DFT results

ferroelectric orthorhombic hafnium dioxide, C on the O site, charge +1, spin 1/2, on the O site with 4 Hf at a mean 2.18 Å, about C1 symmetry, nucleus: Hf with 7 O at 2.04 to 2.25 Å, 4.52 Å from the atom with the most spin by DD-PBE0 on HSE06 geometries (remark: the electron may be partly the host's own; the isotropic part lacks core polarization) -> isotropic hyperfine coupling constant of ¹⁷⁷Hf 12.8 MHz, ¹⁷⁷Hf anisotropic hyperfine parameter b (A∥ = a + 2b) 1.04 MHz